DFT results

Formula  Symmetry  Case  Theory  Remark  Result
Mg15Si  P-6m2  neutral vacancy on the Mg sublattice (VMg) (site 3 of 5), calculated in a cell of 48 atoms  PBEsol  doubtful  electronic density of states near the Fermi level (within about 0.4 eV) 0.400 states/eV per atom
(101) D8m V5Si3 surface  -  slab thickness = 4.2 Å  HSEsol  doubtful: it includes the strain energy of another functional's geometry  surface energy γ 2.59 J/m^2
Ba4In2O  P2_1/m  neutral vacancy on the O sublattice (VO), supercell size: 28 atoms, reference: pure elements  HSE06  doubtful: it includes the strain energy of another functional's geometry  energy of formation 5.41 eV
Sr2ZnHg2Al  P-6m2  -  PET-MAD-S 1.6 (machine-learned potential)  -  bulk modulus B 38 GPa
Mg4IrCu  P4/mmm  -  r2SCAN-L  doubtful: it includes the strain energy of another functional's geometry  ΔEf -0.21 eV per atom
(001) K2CdGeSe4 surface  I-42m  slab thickness = 6.8 Å  r2SCAN  -  CBM depth below vacuum 5.42 eV
Ti2NbB4  Immm  (100) surface, 7.6 Å film  HSE06  doubtful: it includes the strain energy of another functional's geometry  surface energy γ 3.68 J/m^2
Pt2Al3  -  (11-20) slab, thickness of about 8 Å, with substitution of the outermost Al by Ge  HLE17  -  electronic density of states near the Fermi level (within about 0.2 eV) 0.351 states/eV per atom
MgCu2O4  Imma  -  PBEsol+DMFT  -  largest local d moment surviving at long times in the paramagnet 0.521 μB; largest instantaneous d-shell magnetic moment 1.004 μB
CsMnBiCl6  P312  -  HISS  -  me* 1.17 m_0
1T-VS2  -  Sc atom occupying a vanadium lattice site (Sc_V), 1 in every 9 substituted  HSE06+D3(BJ)  -  maximum spin magnetic moment on a single atom 1.399 μB
Mn5B2Ge  Fmmm  neutral vacancy on the Ge sublattice (VGe), calculated in a cell of 32 atoms  PBEsol  -  mean outward displacement of first-shell atoms from the defect site -0.105 Å; maximum host-atom displacement 0.157 Å
Mo5Se8Te2  Cm  two-dimensional structure, 2 ML  rVV10  -  ionisation energy 5.11 eV
SbSe  C2/m  -  r2SCAN+rVV10  doubtful: it includes the strain energy of another functional's geometry  ΔEf -0.15 eV per atom
WMoSe2Te2  Pmm2  -  RS-DDH  -  computed largest energy gap near the Fermi level 1.107 eV; computed energy separation between the highest filled and lowest empty states 1.107 eV
BaRh3Ge2  P6/mmm  -  r2SCAN  -  electronic density of states near the Fermi level (within about 0.4 eV) 0.342 states/eV per atom